Formula & Functional & Remark & Result \\
\hline
surface dissociation step SiCl3I* + * → SiCl3* + I* on Si/Ti-terminated Ti5Si3(0001) & rev-vdW-DF2 & this method missed its lab check; the program warned about an electronic state; it probably has a faster way to split & E_a from the adsorbed reactant 0.27 eV; TS energy vs. gas-phase reactant -2.34 eV \\
cleavage of CH3CH* into CH2CH* and H* on the Al/Cu-terminated (101) surface of θ-phase CuAl2 & rev-vdW-DF2 & this method missed its lab check & E_a from the adsorbed reactant 1.07 eV \\